Computed values

## methylated a-SiO2 (SiOCH model) with 2.8 Si-CH3 and 1.4 OH per nm², reaction [C7H5O2]* + Ru(EtCp)2 → EtCp* + [C7H5O2]Ru(EtCp) (Ru(EtCp)2 = bis(ethylcyclopentadienyl)ruthenium) at a full inhibitor layer of benzoic acid (bound by PhCOOH + OH* → C7H5O2* + H2O; 0.7 per nm²), simulation cell cross-section 1.45 nm²
r2SCAN+rVV10 results
remark: not checked against measurements; a higher saddle may lie on the way; from a constrained structure, not a true saddle; one patch of a glass that a learned potential made; the slab may have a lower form
transition-state level, with the zero of energy at the separated reactants: 3.26 eV
activation energy from the adsorbed state: 4.05 eV

## clean ruthenium (0001) surface, reaction [C8H10N]* + Hf(NMe2)4 → NMe2* + [C8H10N]Hf(NMe2)3* (Hf(NMe2)4 = tetrakis(dimethylamido)hafnium) at a full inhibitor layer of N,N-dimethylaniline (bound by PhNMe2 → C8H10N* + ½ H2; 1.9 per nm²), simulation cell cross-section 1.57 nm²
r2SCAN+rVV10 results
remark: not checked against measurements; a structure isn't fully relaxed; from a constrained structure, not a true saddle
transition-state level, with the zero of energy at the separated reactants: 3.09 eV
activation energy from the adsorbed state: 4.02 eV